C8H18N2O9 (space group P2/c)
functional: r2SCAN+rVV10
average net Bader charge per C atom: 0.92 e
average net Bader charge per H atom: 0.35 e
average net Bader charge per O atom: -1.26 e
average net Bader charge per N atom: -1.16 e

V₃Ni₂Ca₃O₁₂ (space group I4̄2d)
functional: r2SCAN+U
average net Bader charge per Ca atom: 1.62 e
average net Bader charge per Ni atom: 1.37 e
average net Bader charge per V atom: 2.21 e
average net Bader charge per O atom: -1.19 e

PdNi₃TiZrHfAs₄ (space group Pm)
functional: r2SCAN
average net Bader charge per Hf atom: 1.72 e
average net Bader charge per Zr atom: 1.64 e
average net Bader charge per Ti atom: 1.42 e
average net Bader charge per Ni atom: -0.19 e
average net Bader charge per Pd atom: -0.55 e
average net Bader charge per As atom: -0.92 e

IrRhMg₂O₈ (space group Cmmm)
functional: r2SCAN
average net Bader charge per Mg atom: 1.77 e
average net Bader charge per Rh atom: 1.89 e
average net Bader charge per Ir atom: 2.40 e
average net Bader charge per O atom: -0.98 e

Y₃S₂ (space group R3̄c)
functional: r2SCAN
average net Bader charge per Y atom: 1.24 e
average net Bader charge per S atom: -1.85 e

ZrSe₃O₉ (space group Cc)
functional: r2SCAN
average net Bader charge per Zr atom: 2.78 e
average net Bader charge per Se atom: 2.46 e
average net Bader charge per O atom: -1.13 e

Ca₄As₂N (space group I4/mmm)
functional: r2SCAN
average net Bader charge per Ca atom: 1.41 e
average net Bader charge per As atom: -1.90 e
average net Bader charge per N atom: -1.84 e

MoTe₂Se₂Br (space group P1̄)
functional: r2SCAN+rVV10
average net Bader charge per Mo atom: 0.98 e
average net Bader charge per Te atom: 0.23 e
average net Bader charge per Se atom: -0.46 e
average net Bader charge per Br atom: -0.53 e

SrRhCu2Ga4 (space group R-3m)
functional: r2SCAN
average net Bader charge per Sr atom: 1.37 e
average net Bader charge per Rh atom: -0.80 e
average net Bader charge per Cu atom: -0.27 e
average net Bader charge per Ga atom: -0.01 e

Ba₂SbO₂SBr (space group P2₁/m)
functional: r2SCAN+rVV10
average net Bader charge per Ba atom: 1.57 e
average net Bader charge per Sb atom: 1.56 e
average net Bader charge per O atom: -1.35 e
average net Bader charge per S atom: -1.21 e
average net Bader charge per Br atom: -0.81 e

Ni₂ScSi (space group P6₃/mmc)
functional: r2SCAN
average net Bader charge per Sc atom: 1.63 e
average net Bader charge per Ni atom: -0.80 e
average net Bader charge per Si atom: -0.02 e

Ir₂FeZr₃ (space group Cmmm)
functional: r2SCAN
average net Bader charge per Zr atom: 1.56 e
average net Bader charge per Fe atom: -0.94 e
average net Bader charge per Ir atom: -1.88 e

Mg6MnVO8 (space group P4/mmm)
functional: r2SCAN+U
average net Bader charge per Mg atom: 1.75 e
average net Bader charge per Mn atom: 1.46 e
average net Bader charge per V atom: 1.47 e
average net Bader charge per O atom: -1.68 e

Al₂Sr₅F₁₆ (space group Ccce)
functional: r2SCAN
average net Bader charge per Sr atom: 1.74 e
average net Bader charge per Al atom: 2.64 e
average net Bader charge per F atom: -0.87 e

BaAu3As (space group I4mm)
functional: r2SCAN
average net Bader charge per Ba atom: 1.41 e
average net Bader charge per Au atom: -0.42 e
average net Bader charge per As atom: -0.15 e

Sn₂Ge₄Te₇ (space group R3̄m)
functional: r2SCAN+rVV10
average net Bader charge per Sn atom: 0.70 e
average net Bader charge per Ge atom: 0.39 e
average net Bader charge per Te atom: -0.42 e